Calculated properties

Ti-doped t-ZrO₂ (P42/nmc, 12.5% Ti on cation sites), in-plane cell vectors of the polar phase's (111) plane scaled by +2% biaxial strain, own orientation of lowest energy, one special quasi-random Zr₂₈Ti₄O₆₄ cell
functional: r²SCAN
remark: the same calculation in r2SCAN+rVV10 missed its lab check; the polar phase is strongly distorted; the tetragonal cell is distorted, and is tetragonal only on average
energy relative to the polar Pca21 film: -1.8 meV per formula unit

antipolar orthorhombic Pbca HfO₂ with an yttrium cation fraction of 12.5% and a compensating oxygen-vacancy concentration of 3.12% of O sites, in-plane cell vectors of the polar phase's (111) plane scaled by +2% biaxial strain, own orientation of lowest energy, one special quasi-random Hf₂₈Y₄O₆₂ cell
functional: DFT-LDA
remark: not checked against measurements
energy relative to the polar Pca21 film: -10.7 meV per formula unit

antipolar orthorhombic Pbca HfO₂ with a lanthanum cation fraction of 12.5% and a compensating oxygen-vacancy concentration of 3.12% of O sites, in-plane cell vectors of the polar phase's (111) plane scaled by 0% biaxial strain, own orientation of lowest energy, one special quasi-random Hf₂₈La₄O₆₂ cell
functional: DFT-LDA
remark: not checked against measurements
energy relative to the polar Pca21 film: -2.6 meV per formula unit

m-HfO₂ (space group P21/c) with uncompensated oxygen vacancies at 3.12% of oxygen sites, constrained to polar-phase (111) (ε_biaxial = 0%), own most stable orientation, Hf₃₂O₆₂ per cell
functional: r2SCAN+rVV10
remark: not checked against measurements; the monoclinic phase is strongly distorted
energy relative to the polar Pca21 film: 52.8 meV per formula unit

La-doped monoclinic HfO₂ (P21/c) with La on 6.25% of cation sites and charge-compensating vacancies on 1.56% of O sites, in-plane cell vectors of the polar phase's (001) plane scaled by +2% biaxial strain, own orientation of lowest energy, one special quasi-random Hf₃₀La₂O₆₃ cell
functional: r2SCAN+rVV10
remark: not checked against measurements
energy relative to the polar Pca21 film: -42.0 meV per formula unit

tetragonal (P42/nmc) HfO2 with Sr on 6.25% of the cation sites and compensating vacancies on 3.12% of the O sites, clamped to the polar phase's (111) plane at 0% biaxial strain, in its own lowest orientation, one quasi-random Hf30Sr2O62 cell
functional: r2SCAN+rVV10
remark: this method missed its lab check; the tetragonal cell is distorted, and is tetragonal only on average
energy relative to the polar Pca21 film: -14.9 meV per formula unit

Ce-doped m-Hf₀.₅Zr₀.₅O₂ (P21/c), 12.5 cat% Ce, in-plane cell vectors of the polar phase's (111) plane scaled by +2% biaxial strain, own orientation of lowest energy, one special quasi-random Hf₁₄Zr₁₄Ce₄O₆₄ cell
functional: DFT-LDA
remark: not checked against measurements
energy relative to the polar Pca21 film: 4.0 meV per formula unit

monoclinic (P21/c) ZrO2 with Ga on 6.25% of the cation sites and compensating vacancies on 1.56% of the O sites, clamped to the polar phase's (111) plane at +1% biaxial strain, in its own lowest orientation, one quasi-random Zr30Ga2O63 cell
functional: r2SCAN+rVV10
remark: not checked against measurements
energy relative to the polar Pca21 film: 35.3 meV per formula unit

monoclinic ZrO₂, space group P21/c, in-plane cell vectors of the polar phase's (101) plane scaled by +1% biaxial strain, own orientation of lowest energy
functional: HSE06 on r2SCAN+rVV10 geometries
remark: not checked against measurements
energy relative to the polar Pca21 film: 77.1 meV per formula unit

HfO₂ in the tetragonal P42/nmc structure with Ca replacing 6.25% of the cations, charge-balanced by vacancies on 3.12% of the O sites, in-plane cell vectors of the polar phase's (001) plane scaled by -2% biaxial strain, own orientation of lowest energy, one special quasi-random Hf₃₀Ca₂O₆₂ cell
functional: r²SCAN
remark: the same calculation in r2SCAN+rVV10 missed its lab check; the tetragonal cell is distorted, and is tetragonal only on average
energy relative to the polar Pca21 film: -4.0 meV per formula unit

La-doped monoclinic ZrO₂ (P21/c) with La on 6.25% of cation sites and charge-compensating vacancies on 1.56% of O sites, in-plane cell vectors of the polar phase's (001) plane scaled by -3% biaxial strain, own orientation of lowest energy, one special quasi-random Zr₃₀La₂O₆₃ cell
functional: GGA-PBEsol
remark: not checked against measurements
energy relative to the polar Pca21 film: -13.1 meV per formula unit

antipolar orthorhombic (Pbca) Hf0.5Zr0.5O2 with Lu on 6.25% of the cation sites and compensating vacancies on 1.56% of the O sites, clamped to the polar phase's (001) plane at +2% biaxial strain, in its own lowest orientation, one quasi-random Hf15Zr15Lu2O63 cell
functional: HSE06 on r2SCAN+rVV10 geometries
remark: not checked against measurements
energy relative to the polar Pca21 film: -12.7 meV per formula unit

Y- and Ta-codoped o-HfO₂ (Pca2₁), Y at 6.25% and Ta at 6.25% of the cation sublattice, in-plane cell vectors of the polar phase's (001) plane scaled by 0% biaxial strain, own orientation of lowest energy, one special quasi-random Hf₂₈Y₂Ta₂O₆₄ cell
functional: HSE06 on r2SCAN+rVV10 geometries
remark: not checked against measurements
energy relative to the polar Pca21 film: 0.0 meV per formula unit

antipolar orthorhombic Pbca HfO₂ with a lutetium cation fraction of 6.25% and a compensating oxygen-vacancy concentration of 1.56% of O sites, in-plane cell vectors of the polar phase's (001) plane scaled by -2% biaxial strain, own orientation of lowest energy, one special quasi-random Hf₃₀Lu₂O₆₃ cell
functional: r²SCAN
remark: not checked against measurements
energy relative to the polar Pca21 film: -42.3 meV per formula unit

Ce:HfO₂ in the non-polar Pbcn phase, 12.5% Ce on cation sites, in-plane cell vectors of the polar phase's (001) plane scaled by -2% biaxial strain, own orientation of lowest energy, one special quasi-random Hf₂₈Ce₄O₆₄ cell
functional: HSE06 on r2SCAN+rVV10 geometries
remark: not checked against measurements
energy relative to the polar Pca21 film: -27.9 meV per formula unit

Ce-substituted Pbca HfO₂ (antipolar orthorhombic), Ce/(all cations) = 6.25%, in-plane cell vectors of the polar phase's (001) plane scaled by +1% biaxial strain, own orientation of lowest energy, one special quasi-random Hf₃₀Ce₂O₆₄ cell
functional: HSE06 on r2SCAN+rVV10 geometries
remark: not checked against measurements
energy relative to the polar Pca21 film: -8.1 meV per formula unit

Ti-substituted Pbca HfO₂ (antipolar orthorhombic), Ti/(all cations) = 12.5%, in-plane cell vectors of the polar phase's (111) plane scaled by +2% biaxial strain, own orientation of lowest energy, one special quasi-random Hf₂₈Ti₄O₆₄ cell
functional: DFT-LDA
remark: not checked against measurements
energy relative to the polar Pca21 film: -3.7 meV per formula unit

substoichiometric polar Pca2_1 ZrO₂ with uncompensated oxygen vacancies occupying 1.56% of the O sublattice, constrained to polar-phase (001) (ε_biaxial = 0%), own most stable orientation, Zr₃₂O₆₃ per cell
functional: r²SCAN
remark: not checked against measurements
energy relative to the polar Pca21 film: 0.0 meV per formula unit